Calculated properties

## YIrGe2 (space group No. 71), p-type carriers
r2SCAN + spin-orbit coupling results
remark: The undoped crystal's own electrons and holes change the coefficient by 10 μV/K or more up to 10²¹ per cm³ at 300 K, up to 10²¹ at 600 K and up to 10²¹ at 900 K, and the second set's often at heavier doping and lower temperature too. Those values, of which some even have their sign reversed, hang on the overlap, and on giving electrons and holes the same relaxation time. HSE06 gives these bands no gap
Seebeck coefficient (1e+18 cm⁻³ doping, 600 K): -9 uV/K
Seebeck coefficient (1e+19 cm⁻³ doping, 600 K): -9 uV/K
Seebeck coefficient (1e+20 cm⁻³ doping, 600 K): -9 uV/K

## 27R-silicon carbide (space group No. 160), p-type carriers
r2SCAN + spin-orbit coupling results
Seebeck coefficient (1e+20 cm⁻³ doping, 600 K): 297 uV/K
Seebeck coefficient (1e+21 cm⁻³ doping, 600 K): 120 uV/K

## Rh2MoO6 (space group No. 136), p-type carriers
r2SCAN + spin-orbit coupling results
remark: The undoped crystal's own electrons and holes change the coefficient by 10 μV/K or more up to 10²¹ per cm³ at 300 K, up to 10²¹ at 600 K and up to 10²¹ at 900 K, and the second set's often at heavier doping and lower temperature too. Those values, of which some even have their sign reversed, hang on the overlap, and on giving electrons and holes the same relaxation time. r2SCAN can close a real gap. HSE06 gives these bands a gap of 0.63 eV
Seebeck coefficient (1e+18 cm⁻³ doping, 600 K): -7 uV/K
Seebeck coefficient (1e+20 cm⁻³ doping, 600 K): -4 uV/K

## cubic cesium lithium molybdate, CB electrons
HSE06 + spin-orbit coupling results
Seebeck coefficient (1e+18 cm⁻³ doping, 600 K): -784 uV/K
Seebeck coefficient (1e+19 cm⁻³ doping, 600 K): -586 uV/K
Seebeck coefficient (1e+20 cm⁻³ doping, 600 K): -388 uV/K
Seebeck coefficient (1e+21 cm⁻³ doping, 600 K): -195 uV/K

## BaSr3Ge2 (space group Pmc21), holes
HSE06 + spin-orbit coupling results
Seebeck coefficient (1e+21 cm⁻³ doping, 600 K): 84 uV/K

## tetragonal strontium bismuth tantalate, p-type carriers
HSE06 + spin-orbit coupling results
Seebeck coefficient (1e+18 cm⁻³ doping, 600 K): 795 uV/K
Seebeck coefficient (1e+19 cm⁻³ doping, 600 K): 597 uV/K
Seebeck coefficient (1e+20 cm⁻³ doping, 600 K): 399 uV/K
Seebeck coefficient (1e+21 cm⁻³ doping, 600 K): 201 uV/K